Compound  Case  Theory  Remark  Tensile surface stress along the 5.04 Å in-plane lattice vector (compression negative) [N/m]  Surface stress f_⊥ (perpendicular to the 5.04 Å cell edge, positive for tension) [N/m]  Absolute off-diagonal component of the surface stress tensor, with one axis along the 5.04 Å cell edge [N/m]
t-HfO2 (001) slab in vacuum (P42/nmc, 6 cation layers)  indexed on a 3.6 × 3.6 × 5.2 Å cell, with 2 × (O replaced by NH) on each face per 25 Å² cell  r2SCAN+rVV10  not checked against measurements; it may have no barrier to the lower form; only metastable  0.56  0.56  5.06
substrate-free Hf0.5Zr0.5O2 film with a thickness of 8 cation layers, cut parallel to the (101) plane of the polar Pca21 crystal  polar axis c, Hf and Zr in alternate planes, with 1 × (O replaced by N on the positive face and H⁺ added on the negative face) per 37 Å² cell  r2SCAN+rVV10  not checked against measurements  -0.21  3.79  0.51